First-principles data

compound & space group & system & method & remark & result & lab value \\
\hline
Al$_{3}$CoTa$_{2}$ & P6$_{3}$/mmc & neutral O in an interstitial position, supercell size: 36 atoms, reference: pure elements & r²SCAN+rVV10 & - & E$_{form}$ -1.7 eV & - \\
KAgInCl6 & C2 & (100) surface, 13.8 Å film & DFT (LDA) & - & electronic density of states near the Fermi level (within about 0.2 eV) 0.567 states/eV per atom & - \\
Ba2WO3F4 & Cc & P substituting for O (site 2 of 3), 1 in 12 & r²SCAN+D3(BJ)-ATM & - & theoretical E$_{LUMO}$ − E$_{HOMO}$ 0.871 eV & - \\
Sr3Cu2O5 & Immm & (010) surface, 5.9 Å film & hybrid DFT (HSE06) & doubtful: it includes the strain energy of another functional's geometry & surface energy γ 1.0 J/m² & - \\
ZnRh$_{3}$La$_{2}$ & P6$_{3}$/mmc & (10$\bar{1}$0) face, 9.6 Å thick film & v2-sregTM & - & workfunction 2.9 eV & - \\
half-Heusler NiZrGe & F$\bar{4}$3m & (110) face, 8.2 Å thick film & DFT (r2SCAN) & doubtful: the gap is so narrow that the bands may be crossed or inverted & theoretical E$_{g}$^dir 0.285 eV & - \\
InNbS$_{2}$ & P$\bar{6}$m2 & (11$\bar{2}$0) face, 9.8 Å thick film & HSE12s & - & theoretical bandgap energy 0.0 eV & - \\
Ag3Zn2F8 & C2/m & (110) surface, 11.1 Å film & DFT (r2SCAN) & - & VBM depth below vacuum 7.2 eV & - \\
FeZr$_{6}$As$_{2}$ & P31m & substitutional Ga impurity at the As site, 1-in-6 replacement & r²SCAN+rVV10 & - & electronic density of states near the Fermi level (within about 0.4 eV) 0.918 states/eV per atom & - \\
AlCr$_{3}$Mn$_{2}$Se$_{8}$ & R$\bar{3}$m & - & rSCAN & - & largest atomic spin magnetic moment 4.331 μ_B & - \\
In$_{8}$Ag$_{4}$La & C2/m & - & PET-MAD-S 1.6 (machine-learned potential) & - & G$_{H}$ 20.09 GPa; isotropic Young's modulus in the Voigt–Reuss–Hill (VRH) scheme 54.53 GPa; Poisson's ratio (Voigt–Reuss–Hill average) 0.358 & - \\
VRbCl$_{6}$ & C2/m & - & DFT-PBEsol & without LO-TO splitting & highest-frequency Γ mode without LO–TO splitting 344 cm-1 & - \\
ordered Rb$_{0.5}$K$_{0.5}$Br$_{0.5}$I$_{0.5}$ & P4/mmm & - & DFT (LDA) & doubtful: it includes the strain energy of another functional's geometry & formation energy from the elements -1.9 eV/atom & - \\
ordered Mg$_{0.25}$Cd$_{0.5}$Hg$_{0.25}$S & I$\bar{4}$2m & substitutional P impurity at the S site, 1-in-16 replacement & hybrid DFT (HSE06) & doubtful: the run may have ended in a false, metastable or unconverged electronic or spin state & theoretical largest eigenvalue gap in the neighborhood of the Fermi level 1.245 eV; theoretical E$_{LUMO}$ − E$_{HOMO}$ 0.000 eV & - \\
PtLa$_{2}$N$_{2}$ & I4/mmm & - & DFT-PBEsol & - & G$_{H}$ 57.91 GPa; isotropic Young's modulus in the Voigt–Reuss–Hill (VRH) scheme 151.3 GPa; second-order elastic constant C$_{11}$ 202.0 GPa; second-order elastic constant C$_{12}$ 86.39 GPa; second-order elastic constant C$_{13}$ 75.82 GPa; second-order elastic constant C$_{33}$ 305.6 GPa & - \\
PdBaS$_{2}$ & - & thin (110)-oriented layer, around 11 angstroms thick, outermost barium swapped out for strontium & HSEsol & - & theoretical E$_{g}$^dir 1.568 eV & - \\
PtTe$_{2}$ & P$\bar{3}$m1 & - & vdW-DF-cx & - & electronic density of states near the Fermi level (within about 0.4 eV) 0.382 states/eV per atom & - \\
KN$_{2}$O$_{2}$SF$_{5}$ & P2$_{1}$/m & substitutional Cl impurity at the O site (2-fold site), 1-in-8 replacement & LC-ωPBE & - & theoretical E$_{LUMO}$ − E$_{HOMO}$ 7.768 eV; total magnetic moment per cell 1 μ_B; largest atomic spin magnetic moment 0.327 μ_B & - \\
Ni$_{14}$MnAs & P4/mmm & neutral Ni vacancy defect (site 5 of 5), 32-site supercell & DFT-PBEsol & - & electronic density of states near the Fermi level (within about 0.4 eV) 1.395 states/eV per atom; spin polarisation of the electronic states near the Fermi level -35.42 %; total magnetic moment per cell 18.71 μ_B; largest atomic spin magnetic moment 3.190 μ_B & - \\
TiN & - & - & optPBE-vdW & - & Poisson's ratio (Voigt–Reuss–Hill average) 0.227; polycrystalline longitudinal sound velocity 9.860 km s⁻¹; polycrystalline shear wave velocity 5.858 km s⁻¹; θ$_{D}$ from elastic constants 906.5 K & Poisson's ratio 0.22 (ceramic), longitudinal speed of sound 9.4 km/s (Brillouin scattering), transverse speed of sound 5.72 km/s (Brillouin scattering), Debye temperature 636 K (rock-salt (B1)) \\
Mg3CdSn2O8 & C2/m & - & GW (G0W0 from r²SCAN) & - & theoretical largest eigenvalue gap in the neighborhood of the Fermi level 3.412 eV; theoretical E$_{LUMO}$ − E$_{HOMO}$ 3.412 eV & - \\
BiZnTi$_{6}$ & P$\bar{6}$m2 & neutral Ti vacancy defect (site 2 of 2), supercell size: 24 atoms, reference: pure elements & MACE-MPA-0 (machine-learned potential) & - & E$_{form}$ 1.4 eV & - \\
Ge2HfTiO6 & R3m & (11-20) surface, 5.6 Å film & DFT-PBEsol & - & VBM depth below vacuum 6.0 eV & - \\
Sn$_{3}$CuAu$_{2}$ & C2/m & - & DFT-PBEsol & without LO-TO splitting & highest-frequency Γ mode without LO–TO splitting 208 cm-1 & - \\
Co$_{3}$Fe$_{2}$ & - & thin (0001)-oriented layer, ~8 Å slab cut parallel to {111} of the cubic parent structure, with Pd occupying the outermost Co sites & WC & - & magnetic moment 1.9 μB per atom & - \\
GaFe$_{6}$Ge & P$\bar{6}$m2 & - & OFR2 & - & electronic density of states near the Fermi level (within about 0.4 eV) 0.628 states/eV per atom; spin polarisation of the electronic states near the Fermi level -13.31 %; largest atomic spin magnetic moment 2.232 μ_B & - \\
Sn5STe4 & R-3m & (11-20) surface, 6.6 Å film & hybrid DFT (HSE06) & - & VBM depth below vacuum 4.4 eV & - \\
Cd3AsI3 & Pm & Sn substituting for As, 1 in 4 & DD-r²SCANH & - & theoretical E$_{LUMO}$ − E$_{HOMO}$ 0.925 eV; total magnetic moment per cell 1 μ_B; largest atomic spin magnetic moment 0.202 μ_B & - \\
CuI$_{3}$ & P$\bar{1}$ & - & DFT (r2SCAN) & - & electronic density of states near the Fermi level (within about 0.4 eV) 0.535 states/eV per atom & - \\
GaBiO$_{3}$ & Pmc2$_{1}$ & substitutional Sn impurity at the Bi site, 1-in-6 replacement & DFT (r2SCAN) & - & total magnetic moment per cell 1 μ_B; largest atomic spin magnetic moment 0.179 μ_B & - \\
SnPbSTe & Pmm2 & - & DFT (r2SCAN) & - & mass per unit volume 6.728 g/cm3; mean distance to the closest neighbouring atom 2.943 Å; lattice constant a 4.327 Å; cell parameter along the b axis 6.256 Å; cell length c 8.856 Å; average distance from S to its 6 nearest neighbors 3.029 Å & - \\
CrMo$_{4}$ & I4/m & - & DFT-PBEsol & - & electronic density of states near the Fermi level (within about 0.2 eV) 0.686 states/eV per atom; G$_{H}$ 121.3 GPa; isotropic Young's modulus in the Voigt–Reuss–Hill (VRH) scheme 317.4 GPa; second-order elastic constant C$_{11}$ 451.1 GPa; second-order elastic constant C$_{12}$ 212.7 GPa; second-order elastic constant C$_{13}$ 167.0 GPa & - \\